Calculated properties

PBEsol on rescaled r2SCAN geometries run on PtAl (P213), free-standing 0.34 nm thick (110) film, 6 atomic layers, both faces Al-terminated and cut 0.65 Å above the next Al/Pt layer (remark: not checked against measurements) finished: energy per atom relative to the bulk crystal at 0 K = 0.981 eV atom⁻¹, energy relative to bulk, normalised to the nominal surface area (T = 0 K) = 1.88 J m⁻²
DFT (r2SCAN) run on titanium nitride (TiN) (Fm-3m), freestanding 1.8 nm (110) film, 12-atomic-layer-thick film (remark: not checked against measurements; magnetic here, unlike the bulk, perhaps spuriously) finished: energy per atom relative to the bulk crystal at 0 K = 0.195 eV atom⁻¹, energy relative to bulk, normalised to the nominal surface area (T = 0 K) = 2.95 J m⁻²
PBEsol on rescaled r2SCAN geometries run on tungsten carbide (WC) (P-6m2), suspended 1.21 nm diameter [2-1-10]-oriented nanowire, 32-atom W16C16 repeat unit (remark: not checked against measurements) finished: energy per atom relative to the bulk crystal at 0 K = 0.952 eV atom⁻¹, energy relative to bulk, normalised to the nominal surface area (T = 0 K) = 4.45 J m⁻²
DFT-PBEsol run on cobalt aluminide (CoAl) (Pm-3m), freestanding 0.42 nm (100) film, 3 atomic layers, symmetric Al termination (remark: not checked against measurements) finished: excess energy with respect to bulk at 0 K with metallic aluminum as the reference for surplus atoms = 0.474 eV atom⁻¹, 0 K surface excess energy per nominal area with a metallic Al reservoir for off-stoichiometric atoms = 1.43 J m⁻²
PBEsol on rescaled r2SCAN geometries run on Au (Fm-3m), free-standing 0.73 nm diameter [110] nanowire, 7 atoms per repeat (remark: not checked against measurements) finished: energy per atom relative to the bulk crystal at 0 K = 0.767 eV atom⁻¹, energy relative to bulk, normalised to the nominal surface area (T = 0 K) = 1.31 J m⁻²
DFT (r2SCAN) run on osmium (Os) (P63/mmc), suspended 0.81 nm diameter [2-1-10]-oriented nanowire, 10 atoms per unit cell (remark: not checked against measurements; magnetic here, unlike the bulk, perhaps spuriously) finished: energy per atom relative to the bulk crystal at 0 K = 1.707 eV atom⁻¹, energy relative to bulk, normalised to the nominal surface area (T = 0 K) = 3.93 J m⁻²
PBEsol on rescaled r2SCAN geometries run on molybdenum (Mo) (Im-3m), freestanding 1.12 nm (110) film, 5-atomic-layer-thick film (remark: not checked against measurements) finished: energy per atom relative to the bulk crystal at 0 K = 0.543 eV atom⁻¹, energy relative to bulk, normalised to the nominal surface area (T = 0 K) = 3.14 J m⁻²
RPBE on rescaled r2SCAN geometries run on ruthenium (Ru) (P63/mmc), suspended 1.22 nm diameter [0001]-oriented nanowire, 37 atoms per unit cell (remark: not checked against measurements) finished: energy per atom relative to the bulk crystal at 0 K = 0.853 eV atom⁻¹, energy relative to bulk, normalised to the nominal surface area (T = 0 K) = 3.02 J m⁻²
DFT (r2SCAN) run on copper dialuminide (CuAl2) (I4/mcm), suspended 0.8 nm diameter [110]-oriented nanowire, 30-atom Al20Cu10 repeat unit (remark: not checked against measurements) finished: energy per atom relative to the bulk crystal at 0 K = 0.639 eV atom⁻¹, energy relative to bulk, normalised to the nominal surface area (T = 0 K) = 1.43 J m⁻²
RPBE on rescaled PBEsol geometries run on Co (P63/mmc), free-standing 0.79 nm thick (0001) film, 4 atomic layers (remark: not checked against measurements) finished: energy per atom relative to the bulk crystal at 0 K = 0.315 eV atom⁻¹, energy relative to bulk, normalised to the nominal surface area (T = 0 K) = 1.84 J m⁻²
DFT (r2SCAN) run on rhodium silicide (RhSi) (Pnma), suspended 0.62 nm diameter [001]-oriented nanowire, 14-atom Rh7Si7 repeat unit (remark: not checked against measurements) finished: energy per atom relative to the bulk crystal at 0 K = 1.209 eV atom⁻¹, energy relative to bulk, normalised to the nominal surface area (T = 0 K) = 2.19 J m⁻²
PBEsol on rescaled r2SCAN geometries run on ruthenium monosilicide (RuSi) (Pm-3m), freestanding 0.82 nm (110) film, 4-atomic-layer-thick film (remark: not checked against measurements) finished: energy per atom relative to the bulk crystal at 0 K = 0.365 eV atom⁻¹, energy relative to bulk, normalised to the nominal surface area (T = 0 K) = 1.95 J m⁻²
RPBE on rescaled r2SCAN geometries run on niobium (Nb) (Im-3m), suspended 0.99 nm diameter [111]-oriented nanowire, 12 atoms per unit cell (remark: not checked against measurements; the relaxation wasn't fully converged) finished: energy per atom relative to the bulk crystal at 0 K = 0.962 eV atom⁻¹, energy relative to bulk, normalised to the nominal surface area (T = 0 K) = 2.05 J m⁻²
PBEsol on rescaled r2SCAN geometries run on titanium aluminide (TiAl) (P4/mmm), suspended 0.78 nm diameter [001]-oriented nanowire, indices of the four-atom cell, 12 atoms per repeat, as Al6Ti6 (remark: not checked against measurements) finished: energy per atom relative to the bulk crystal at 0 K = 1.170 eV atom⁻¹, energy relative to bulk, normalised to the nominal surface area (T = 0 K) = 2.29 J m⁻²
DFT (r2SCAN) run on titanium disilicide (TiSi2) (Cmcm), freestanding 0.53 nm (001) film, 3-atomic-layer-thick film (remark: not checked against measurements) finished: energy per atom relative to the bulk crystal at 0 K = 0.599 eV atom⁻¹, energy relative to bulk, normalised to the nominal surface area (T = 0 K) = 1.81 J m⁻²
RPBE on rescaled PBEsol geometries run on Pt (Fm-3m), free-standing 1.25 nm diameter [111] nanowire, 55 atoms per repeat (remark: not checked against measurements) finished: energy per atom relative to the bulk crystal at 0 K = 0.502 eV atom⁻¹, energy relative to bulk, normalised to the nominal surface area (T = 0 K) = 1.60 J m⁻²
RPBE on rescaled r2SCAN geometries run on molybdenum disilicide (MoSi2) (I4/mmm), suspended 0.58 nm diameter [110]-oriented nanowire, 9-atom Mo3Si6 repeat unit (remark: not checked against measurements; partly reconstructed from the ideal cut) finished: energy per atom relative to the bulk crystal at 0 K = 1.213 eV atom⁻¹, energy relative to bulk, normalised to the nominal surface area (T = 0 K) = 2.08 J m⁻²
PBEsol on rescaled r2SCAN geometries run on Al3Ti (I4/mmm), free-standing 0.46 nm thick (112) film, D022 structure, 2 atomic layers (remark: not checked against measurements) finished: energy per atom relative to the bulk crystal at 0 K = 0.657 eV atom⁻¹, energy relative to bulk, normalised to the nominal surface area (T = 0 K) = 1.54 J m⁻²
DFT (r2SCAN) run on iridium (Ir) (Fm-3m), freestanding 1.73 nm (100) film, 9-atomic-layer-thick film (remark: not checked against measurements) finished: energy per atom relative to the bulk crystal at 0 K = 0.319 eV atom⁻¹, energy relative to bulk, normalised to the nominal surface area (T = 0 K) = 3.10 J m⁻²
PBEsol on rescaled r2SCAN geometries run on silver (Ag) (Fm-3m), suspended 1.31 nm diameter [100]-oriented nanowire, 32 atoms per unit cell (remark: not checked against measurements) finished: energy per atom relative to the bulk crystal at 0 K = 0.391 eV atom⁻¹, energy relative to bulk, normalised to the nominal surface area (T = 0 K) = 1.22 J m⁻²
PBEsol on rescaled r2SCAN geometries run on tantalum (Ta) (Im-3m), suspended 0.44 nm diameter [110]-oriented nanowire, 4 atoms per unit cell (remark: not checked against measurements; run without spin, though it may be magnetic) finished: energy per atom relative to the bulk crystal at 0 K = 3.034 eV atom⁻¹, energy relative to bulk, normalised to the nominal surface area (T = 0 K) = 3.03 J m⁻²
PBEsol on rescaled r2SCAN geometries run on tantalum phosphide (TaP) (I41md), suspended 0.6 nm diameter [100]-oriented nanowire, 6-atom Ta3P3 repeat unit (remark: not checked against measurements) finished: energy per atom relative to the bulk crystal at 0 K = 1.331 eV atom⁻¹, energy relative to bulk, normalised to the nominal surface area (T = 0 K) = 2.06 J m⁻²
RPBE on rescaled r2SCAN geometries run on MoP (P-6m2), free-standing 0.65 nm thick (11-20) film, 4 atomic layers (remark: not checked against measurements) finished: energy per atom relative to the bulk crystal at 0 K = 0.600 eV atom⁻¹, energy relative to bulk, normalised to the nominal surface area (T = 0 K) = 2.13 J m⁻²
PBEsol on rescaled r2SCAN geometries run on Al (Fm-3m), free-standing 0.59 nm diameter [111] nanowire, 12 atoms per repeat (remark: not checked against measurements; partly reconstructed from the ideal cut) finished: energy per atom relative to the bulk crystal at 0 K = 0.811 eV atom⁻¹, energy relative to bulk, normalised to the nominal surface area (T = 0 K) = 1.20 J m⁻²
DFT (r2SCAN) run on tungsten disilicide (WSi2) (I4/mmm), freestanding 0.59 nm (101) film, 6 atomic layers thick, Si surface and W subsurface layers on each side, 0.99 Å apart before relaxation (remark: not checked against measurements) finished: energy per atom relative to the bulk crystal at 0 K = 0.662 eV atom⁻¹, energy relative to bulk, normalised to the nominal surface area (T = 0 K) = 2.35 J m⁻²
RPBE on rescaled r2SCAN geometries run on nickel monoaluminide (NiAl) (Pm-3m), suspended 0.61 nm diameter [110]-oriented nanowire, 10-atom Al5Ni5 repeat unit (remark: not checked against measurements) finished: energy per atom relative to the bulk crystal at 0 K = 1.002 eV atom⁻¹, energy relative to bulk, normalised to the nominal surface area (T = 0 K) = 2.00 J m⁻²
RPBE on rescaled r2SCAN geometries run on cobalt monosilicide (CoSi) (P213), freestanding 1.31 nm (100) film, 24 atomic layers, both surfaces Co/Si-terminated and cleaved 0.87 Å above the next Co/Si layer (remark: not checked against measurements) finished: energy per atom relative to the bulk crystal at 0 K = 0.181 eV atom⁻¹, energy relative to bulk, normalised to the nominal surface area (T = 0 K) = 1.76 J m⁻²
DFT (r2SCAN) run on zirconium nitride (ZrN) (Fm-3m), suspended 0.81 nm diameter [110]-oriented nanowire, 14-atom Zr7N7 repeat unit (remark: not checked against measurements; magnetic here, unlike the bulk, perhaps spuriously) finished: energy per atom relative to the bulk crystal at 0 K = 0.913 eV atom⁻¹, energy relative to bulk, normalised to the nominal surface area (T = 0 K) = 2.47 J m⁻²
DFT (r2SCAN) run on RuAl (Pm-3m), free-standing 0.58 nm diameter [100] nanowire, 6 atoms per repeat, as Al3Ru3 (remark: not checked against measurements; magnetic here, unlike the bulk, perhaps spuriously) finished: energy per atom relative to the bulk crystal at 0 K = 1.608 eV atom⁻¹, energy relative to bulk, normalised to the nominal surface area (T = 0 K) = 2.83 J m⁻²
PBEsol on rescaled r2SCAN geometries run on NiSi (Pnma), free-standing 0.17 nm thick (010) film, 1 atomic layer (remark: not checked against measurements; as cut, the layer is separate chains rather than a bonded sheet; partly reconstructed from the ideal cut) finished: energy per atom relative to the bulk crystal at 0 K = 2.020 eV atom⁻¹, energy relative to bulk, normalised to the nominal surface area (T = 0 K) = 2.28 J m⁻²
DFT (r2SCAN) run on tantalum nitride (TaN) (P-6m2), freestanding 1.3 nm (0001) film, 9 atomic layers, symmetric Ta termination (remark: not checked against measurements; magnetic here, unlike the bulk, perhaps spuriously) finished: excess energy with respect to bulk at 0 K with metallic tantalum as the reference for surplus atoms = 0.346 eV atom⁻¹, 0 K surface excess energy per nominal area with a metallic Ta reservoir for off-stoichiometric atoms = 3.34 J m⁻²
PBEsol on rescaled r2SCAN geometries run on tungsten (W) (Im-3m), freestanding 1.83 nm (111) film, 20-atomic-layer-thick film (remark: not checked against measurements) finished: energy per atom relative to the bulk crystal at 0 K = 0.418 eV atom⁻¹, energy relative to bulk, normalised to the nominal surface area (T = 0 K) = 3.88 J m⁻²